Calculated properties

Task: estimate the r²SCAN result for CsBaBiF₆ (space group P2₁/m).
Answer: net spin moment 0.0 μB per atom